DFT results

B2GP-PLYP-D3(BJ)//ωB97X-D3(BJ) run on the gas-phase dissociative ionization e⁻ + GaPhCl2 → GaCl2 + Ph⁺ + 2 e⁻ (remark: not checked against measurements) finished: thermochemical threshold energy at 0 K = 11.94 eV